monoclinic tin hexaselenohypodiphosphate (space group P21/c, #14), bromine substituting for selenium (Br_Se), Wyckoff site 4e at 0.1, 0.19, 0.94, growth conditions giving the lowest defect formation energy by r²SCAN+rVV10 with HSE06 band edges => formation energy (charge +1, Fermi level at VBM) 0.18 eV, formation energy (charge 0, Fermi level at VBM) 1.47 eV, formation energy (charge -1, Fermi level at VBM) 2.12 eV
orthorhombic Nb2Pd3Se8 (space group Pbam, #55), hydrogen interstitial (H_i), under the most favorable growth conditions for the defect by r²SCAN with HSE06 band edges => formation energy (charge +1, Fermi level at VBM) 0.63 eV, formation energy (charge 0, Fermi level at VBM) 1.51 eV, formation energy (charge -1, Fermi level at VBM) 2.63 eV